According to r²SCAN+rVV10, a cluster of 5 Mg atoms on adsorbate-free Si(100) in the p(2×2) buckled-dimer reconstruction (lowest-energy flat-lying configuration) has a shortest Mg-Mg distance within the cluster of 3.03 Å, a shortest distance to a surface Si atom of 2.61 Å, a net Hirshfeld spin moment on the cluster of 0.1 μB and an adhesion energy against the free cluster frozen in this shape (positive if bound) of 9.83 eV.